DFT results

When TlCaTeI (space group R3m) is calculated with r²SCAN+SOC, the spin-splitting energy ΔE (VB) is 24 meV, the linear spin-splitting coefficient for holes is 0.43 eV Å and the spin splitting ΔCB is 500 meV.
When MnTiMoO6 (space group P4_2nm) is calculated with r²SCAN+U, the VBM offset between the two spin channels is 0.82 eV and the opposite-spin conduction band edge above the CBM is 1.19 eV.
When Sr5CrN5 (space group C2/m) is calculated with r²SCAN+SOC, the spin-splitting energy ΔE (VB) is 0.00 meV, the linear spin-splitting coefficient for holes is 0.00 eV Å, the spin splitting ΔCB is 0.00 meV and the k-linear conduction-band spin-splitting coefficient is 0.00 eV Å.
When Y2Cu6Al (space group P-3m1) is calculated with DFT (r2SCAN), the DOS at EF is 0.42 per eV per atom.
When C18H20N4NiO6 (space group P-1) is calculated with r²SCAN+rVV10, the Pugh's ratio B/G is 2.88, the longitudinal elastic wave velocity (vl) is 4.58 km s⁻¹, the transverse speed of sound is 2.23 km s⁻¹, the mean sound speed is 2.51 km s⁻¹, the Debye temperature θD is 362 K and the minimum lattice thermal conductivity is 1.2 W m-1 K-1.
We ran r²SCAN+rVV10 on C2H6BaN4O5 (space group P2_1/c) and found that its n(Ba 5p) per atom summed over filled states is 6.0, its barium 5p band centre (filled states only, valence band top at zero) is -9.58 eV, its n(C 2p) per atom summed over filled states is 2.2, its carbon 2p band centre (filled states only, valence band top at zero) is -5.43 eV, its n(O 2p) per atom summed over filled states is 4.9 and its oxygen 2p band centre (filled states only, valence band top at zero) is -3.00 eV.
When NaAs2S3 (space group Cm) is calculated with r²SCAN+rVV10, the first-neighbor distance r(As–S) is 2.16 Å and the first-neighbor distance r(Na–S) is 2.72 Å.
When La6RuRh2Ir (space group R3) is calculated with DFT (r2SCAN), the DOS at EF is 0.49 per eV per atom.
When MgNi2Al2 (space group P4/mbm) is calculated with DFT (r2SCAN), the reflectance trough wavelength is 740 nm and the reflectance at the dip is 54 %.
When Ca2CuAu3 (space group Fmmm) is calculated with DFT (r2SCAN), the reflectance trough wavelength is 700 nm and the reflectance at the dip is 48 %.
When SrIr2As2 (space group I4/mmm) is calculated with DFT (r2SCAN), the plasma energy is 4.38 eV, the vF,rms is 5.94 ×10⁵ m/s, the resistivity–mean free path product (ρλ) is 15.9 ×10⁻¹⁶ Ω m², the lowest plasma frequency ωp is 4.19 eV, the largest principal plasma frequency is 4.75 eV and the figure of merit ρλ along the optimal transport axis is 13.6 ×10⁻¹⁶ Ω m².
When Sc5PdZn4 (space group P4/mmm) is calculated with DFT (r2SCAN), the volume-normalized absorption cross section of a small nanosphere in water (400–700 nm) is 20 μm²/μm³ and the volume-normalized absorption cross section of a small nanosphere in water (700–1350 nm) is 8.0 μm²/μm³.
When C18H18Br2N2O2 (space group P-1) is calculated with r²SCAN+rVV10, the abs(CQ) for N is 3.55 MHz, the maximum nitrogen nuclear quadrupole resonance (NQR) frequency is 2.98 MHz, the Vzz at the Br nucleus is 72.9 ×10²¹ V/m², the Br-site field-gradient asymmetry parameter is 0.09, the abs(CQ) for Br is 544 MHz and the maximum bromine nuclear quadrupole resonance (NQR) frequency is 272 MHz.
We ran r²SCAN+rVV10 shifted to the HSE06 gap on C14H10BrNO2 (space group P-1) and found that its refractive index extrapolated to infinite wavelength is 1.83, its high-frequency relative permittivity is 3.35, its refractive index n (λ = 589 nm) is 1.88, its Δn(λ → ∞) is 0.289, its double refraction for 589 nm light is 0.323 and its Abbe number is 23.
We ran DFT (r2SCAN) on TlYSi2O6 (space group C2/c) and found that its n(Tl 6s) per atom summed over filled states is 1.8, its thallium 6s band centre (filled states only, valence band top at zero) is -2.47 eV, its n(Tl 6p) per atom summed over filled states is 0.5, its thallium 6p band centre (filled states only, valence band top at zero) is -2.96 eV, its n(Y 4d) per atom summed over filled states is 1.2 and its yttrium 4d band centre (filled states only, valence band top at zero) is -3.43 eV.
We ran DFT (r2SCAN) on half-Heusler NiZnSb and found that its n(Sb 5p) per atom summed over filled states is 4.0 and its EF-referenced center of mass of the occupied Sb 5p partial DOS is -3.83 eV.